DFT results

the reaction MoHCp2* → MoCp2* + H* on Si-terminated tetragonal MoSi2(112) / RPBE//rev-vdW-DF2 (remark: this method puts whole depositions too far uphill) / ΔrE for separately adsorbed species: -0.48 eV